DFT results

Nb_5 cluster supported on a MoSe2 monolayer, most stable configuration found, no reaction with the surface
functional: r²SCAN+rVV10
remark: this method missed its lab check; rests on an intact structure that is metastable against reacting with the surface
splitting energy into 3-atom + 2-atom adsorbed clusters: 4.27 eV